| crystal | space group | system | functional | remark | (+1/-1) CTL above the VBM [eV] | (+1/-1) CTL below the CBM [eV] |
|---|---|---|---|---|---|---|
| zinc-blende GaAs | F-43m | interstitial F | r2SCAN with HSE06 band edges | a lower state may be missing; spin-orbit coupling matters here, and is left out; a charge may not be stable | 0.10 | 1.26 |